a shorted capacitor of polar (Pca21) Hf0.5Zr0.5O2 (001) between Ta-ended TaN(111) electrodes, 8 cation planes thick, ordered alloy, rock-salt TaN strained to fit the film, abrupt single-domain model, polarization counted from cubic fluorite, with 1/2 O removed and 1/2 N added for each outermost cation at its top interface; PBEsol on r2SCAN+rVV10 geometries (remark: not checked against measurements; an electrode reconstructed; a band edge is near the Fermi level in r2SCAN+rVV10, so carriers may spill into the film; electrons in the film probably pin an interface's barrier; such voltages were far off in lab checks, mostly with the wrong sign); built-in voltage (top electron barrier minus bottom, at zero displacement field) -0.51 V
shorted FeCAP made of (111)-oriented Pca21 ZrO₂ and Ru(0001) electrodes, 6 cation planes thick, hcp Ru strained to fit the film, abrupt single-domain model, polarization counted from cubic fluorite, with 1/2 H added for each outermost cation at its top interface; LDA on r2SCAN+rVV10 geometries (remark: not checked against measurements; such voltages were far off in lab checks, mostly with the wrong sign); built-in voltage (top electron barrier minus bottom, at zero displacement field) -0.03 V
(0001)-oriented wurtzite Al₀.₆₇Sc₀.₃₃N between short-circuited titanium-terminated TiN(111) electrodes, 8 cation planes thick, ordered alloy with zigzag chains of the rarer cation, rock-salt TiN strained to fit the film, abrupt single-domain model, with 1/3 H added for each outermost cation at its top interface; RPBE on r2SCAN+rVV10 geometries (remark: not checked against measurements; the electrode is strained by up to 5.6%; such voltages were far off in lab checks, mostly with the wrong sign); built-in voltage (top electron barrier minus bottom, at zero displacement field) -0.11 V
a shorted capacitor of polar (Pca21) Hf0.5Zr0.5O2 (001) on Ti-ended TiN(111) and under RuAl(110), 8 cation planes thick, ordered alloy, rock-salt TiN and CsCl-type RuAl strained to fit the film, abrupt single-domain model, polarization counted from cubic fluorite; r2SCAN+rVV10 (remark: not checked against measurements; such voltages were far off in lab checks, mostly with the wrong sign); built-in voltage (top electron barrier minus bottom, at zero displacement field) 1.01 V
a shorted capacitor of polar (Pca21) Hf0.5Zr0.5O2 (001) between Ti-ended TiN(111) electrodes, 8 cation planes thick, ordered alloy, rock-salt TiN strained to fit the film, abrupt single-domain model, polarization counted from cubic fluorite, with 1 O removed for each outermost cation at its top interface; r2SCAN+rVV10 (remark: not checked against measurements; a band edge is near the Fermi level in r2SCAN+rVV10, so carriers may spill into the film; electrons in the film probably pin an interface's barrier; such voltages were far off in lab checks, mostly with the wrong sign); built-in voltage (top electron barrier minus bottom, at zero displacement field) -0.01 V
polar orthorhombic Hf₀.₅Zr₀.₅O₂(111) thin film (space group Pca2_1) with rhodium (111) top and bottom electrodes shorted together, 6 cation planes thick, ordered alloy, fcc Rh strained to fit the film, abrupt single-domain model, polarization counted from cubic fluorite, with 1/2 O added and 1/2 H added for each outermost cation at its top interface; TASK on r2SCAN+rVV10 geometries (remark: not checked against measurements; such voltages were far off in lab checks, mostly with the wrong sign); built-in voltage (top electron barrier minus bottom, at zero displacement field) 0.23 V
shorted FeCAP made of (001)-oriented Pca21 Hf₀.₅Zr₀.₅O₂ and Mo(110) electrodes, 8 cation planes thick, ordered alloy, bcc Mo strained to fit the film, abrupt single-domain model, polarization counted from cubic fluorite, with Zn in place of all the outermost cations and 1 O removed for each outermost cation at its top interface; r2SCAN+rVV10 (remark: not checked against measurements; such voltages were far off in lab checks, mostly with the wrong sign); built-in voltage (top electron barrier minus bottom, at zero displacement field) 0.59 V